Computed values

Q: What does PBE0-D3(BJ)/SMD//B3LYP-D4 give for Si–Cl bond cleavage in SiH3-Cl by H2O in aqueous solution (microsolvated by 3 additional waters, in pure water, associative channel) (remark: this method missed its lab check)?
A: The free energy of activation ΔG_act (25 °C, max. rise from reactants or any prior minimum) is 20.3 kJ/mol and the log10 of the pseudo-first-order Eyring rate constant per bond in s⁻¹ at 25 °C in pure water is 9.2.

Task: estimate the LC-ωPBE-D3(BJ)/SMD//B3LYP-D4 result for the aqueous cleavage of the Zn-O bond of Zn(OH)(H2O)2-OGa(OH)2(H2O) (a cluster model of an oxide of In, Ga, Zn or Sn, such as IGZO or ITO) by oxalic acid (3 additional explicit waters, etchant concentration 1 mol/L, via initial coordination of the entering group to the metal) (remark: this method missed its lab check; the metal has fewer neighbors than in many solids, so may react far more easily than its film; the metal may hold too few waters; ωB97M-V's barriers on metals are below measured ones; forms with a further bridge, which can be much lower, were left out).
Answer: free energy of activation ΔG_act (25 °C, max. rise from reactants or any prior minimum) 26.6 kJ/mol and log10 of the Eyring rate constant per bond (s⁻¹) at 25 °C and 1 M etchant 8.1

Q: What does LC-ωPBE-D3(BJ)/SMD//B3LYP-D4 give for the aqueous cleavage of the Si-N bond of Si(NH2)F2-NH2 (a cluster model of silicon nitride) by acid hydrolysis with H3O⁺ (3 further explicit waters, etchant at 1 mol/L, a second alternative to the lowest path found, associative path) (remark: this method missed its lab check; ωB97M-V's Si-N barriers are far below those from measured etch rates)?
A: The free energy of activation ΔG_act (25 °C, max. rise from reactants or any prior minimum) is 78.1 kJ/mol.

Q: What does ωB97M-V/SMD//B3LYP-D4 give for the SiH2(OH)-Si(SiH3)(GeH3)2 + H2O2 reaction in water (Si-Si bond oxidation, SiGe cluster model) (microsolvated by 3 additional H2O, etchant at 1 M, multistep oxidative route, not the lowest identified) (remark: this method missed its lab check)?
A: The free energy of activation ΔG_act (25 °C, max. rise from reactants or any prior minimum) is 89.5 kJ/mol.

Q: What does ωB97M-V/C-PCM//B3LYP-D4 give for Si-C cleavage by OH⁻(aq) in Si(OH)3-CH2SiH3 (cluster model for SiC or SiCO) (1 further explicit water, etchant at 1 mol/L, associative path) (remark: this method missed its lab check; with so few waters the separated reactants lie too high, so the etchant seems too reactive)?
A: The free energy of activation ΔG_act (25 °C, max. rise from reactants or any prior minimum) is 78.8 kJ/mol and the log10 of the Eyring rate constant per bond (s⁻¹) at 25 °C and 1 M etchant is -1.0.

Q: What does ωB97M-V/C-PCM//B3LYP-D4 give for neutral aqueous hydrolysis of Ga(OH)2(H2O)–OGa(OH)2(H2O) (a cluster mimicking Ga2O3) at the Ga–O bond (hydrolysis pathway, in pure water, 3 extra water molecules treated explicitly) (remark: this method missed its lab check; the metal has fewer neighbors than in many solids, so may react far more easily than its film; the metal may hold too few waters; ωB97M-V's barriers on metals are below measured ones; forms with a further bridge, which can be much lower, were left out)?
A: The free energy of activation ΔG_act (25 °C, max. rise from reactants or any prior minimum) is 26.2 kJ/mol and the log10 of the pseudo-first-order Eyring rate constant per bond in s⁻¹ at 25 °C in pure water is 8.2.

Task: estimate the LC-ωPBE-D3(BJ)/SMD//B3LYP-D4 result for the aqueous cleavage of the Si-O bond of SiF3-OB(OH)3⁻ (a cluster model of borosilicate glass) by water (microsolvated by 3 additional waters, in pure water, associative channel) (remark: this method missed its lab check; rough, as its top isn't a saddle).
Answer: free energy of activation ΔG_act (25 °C, max. rise from reactants or any prior minimum) 30.7 kJ/mol and log10 of the pseudo-first-order Eyring rate constant per bond in s⁻¹ at 25 °C in pure water 7.4

Q: What does LC-ωPBE-D3(BJ)/SMD//B3LYP-D4 give for the aqueous cleavage of the Si-Si bond of SiH(OH)2-SiH3 (a cluster model of silicon) by OH⁻ (3 further explicit waters, etchant at 1 mol/L, associative path) (remark: this method missed its lab check)?
A: The free energy of activation ΔG_act (25 °C, max. rise from reactants or any prior minimum) is 39.9 kJ/mol and the log10 of the Eyring rate constant per bond (s⁻¹) at 25 °C and 1 M etchant is 5.8.